Calculated properties

crystal, space group, system, method, remark, result
ZrWMo2S8, P3m1, "neutral Mo vacancy (site 1 of 2), 36-atom cell", HSE06 hybrid DFT, "doubtful: the cells may differ in a second way, such as a distortion that only some of them made, so their differences needn't come from the stated change", density of states within about 0.4 eV of the Fermi level 0.093 states/eV per atom
HfTaTeSSe2, C2/m, -, rev-vdW-DF2, -, density of states within about 0.4 eV of the Fermi level 0.408 states/eV per atom; energy of mixing from HfTaS2Se2 and HfTaTe2Se2 in the P2/m structure 10.05 meV/atom
EuPO4, P21/c, "neutral O vacancy (site 2 of 4), 24-atom cell", HSE06 hybrid DFT, "doubtful: the run may have ended in a false, metastable or unconverged electronic or spin state", density of states within about 0.4 eV of the Fermi level 0.232 states/eV per atom; largest spin moment on one atom 6.306 μB
Hf3Ti2C2N3, "R-3m, No. 166", "neutral N vacancy defect (Vac_N) (next to 6 Hf), 40-atom cell", GGA-PBEsol, -, density of states within about 0.4 eV of the Fermi level 0.299 states/eV per atom
PtNb2S6, -, "neutral S vacancy defect (Vac_S) (site 1 of 3) in a sheet, 27-atom cell", MS-B86bl, -, density of states within about 0.4 eV of the Fermi level 0.261 states/eV per atom
Ba3Ag2, R-3, -, r²SCAN+SOC, -, density of states within about 0.4 eV of the Fermi level 0.992 states/eV per atom
Sr2AgZn4Ga3, "C222, No. 21", -, HSE12, -, density of states within about 0.4 eV of the Fermi level 0.336 states/eV per atom
RuCo4Rh4, "Cm, No. 8", -, GGA-PBEsol, -, density of states within about 0.4 eV of the Fermi level 1.478 states/eV per atom; spin polarisation near the Fermi level -5.91 %; largest spin moment on one atom 1.338 μB; energy of mixing from RuRh8 and RuCo8 in the I4/mmm structure 41.94 meV/atom